First-principles data

## Pt on Si's site with added H near the interface of SiO2 on Si(001) (model 3), 3.4 Å into the Si from interface 1
HISS results
remark: one site in one model; one charge is only metastable; not checked against measurements
thermodynamic transition level ε(-1/-2) relative to the Si valence band maximum: 1.61 eV